compound	space group	system	theory	remark	energy of formation [eV/atom]
SrCa2Zn2Ga7	R-3m	-	PET-OMat-S (machine-learned potential)	-	-0.37
monoclinic Ba<sub>5</sub>As<sub>2</sub>	C2/c	-	PET-OMat-S (machine-learned potential)	-	-0.72
Hg3STe2	C2	-	DFT-LDA	doubtful: it includes the strain energy of another functional's geometry	-0.10
monoclinic VHf<sub>2</sub>S<sub>4</sub>Se<sub>2</sub>	C2/m	ultrathin sheet, 1 layer	r2SCAN+D3(BJ)	-	-1.39
tetragonal Nb<sub>2</sub>Ti<sub>2</sub>Pb<sub>3</sub>BaO<sub>12</sub>	I4mm	-	GGA-PBEsol	-	-2.50
RuAgCu2	P3m1	-	PET-OMat-S (machine-learned potential)	-	0.27
tetragonal Al<sub>2</sub>Ta<sub>3</sub>	P4/mbm	-	PET-OMAD-S (machine-learned potential)	-	-0.19
orthorhombic GaTi<sub>3</sub>C	Cmcm	-	AM05	doubtful: it includes the strain energy of another functional's geometry	-0.71
Hf2Sn	I4/mcm	-	DFT-LDA	doubtful: it includes the strain energy of another functional's geometry	-0.29
monoclinic Ga<sub>2</sub>AlLi<sub>3</sub>O<sub>6</sub>	Cm	-	r2SCAN+D3(BJ)	-	-2.27
TlSe-type GaInSe<sub>2</sub>	-	-	HSE	doubtful: it includes the strain energy of another functional's geometry	-0.61
tetragonal TlNa<sub>2</sub>PS<sub>4</sub>	I-42m	-	PET-OMat-S (machine-learned potential)	-	-0.73
BaZnGe	P63/mmc	-	MS-B86bl	doubtful: it includes the strain energy of another functional's geometry	-0.49
LiAl2In3S4Se4	P-4	-	r²SCAN	-	-0.97
Li2SrSe2	P-3m1	-	GGA-PBEsol	-	-1.58
orthorhombic In<sub>2</sub>ZnPdIr<sub>2</sub>Ti<sub>2</sub>Hf	Amm2	-	HSE	doubtful: it includes the strain energy of another functional's geometry	-0.71